Calculated properties

Crystal & Case & Theory & Shortest nonbonded distance from B of the adsorbed species to O of the substrate surface [Å] & Largest B-Cl bond length change upon adsorption [Å] \\
\hline
BCl₃ on clean α-MoO₃(010) & not dissociated, surface concentration 0.77E14 cm-2 & r2SCAN+rVV10 & 2.78 & 0.006 \\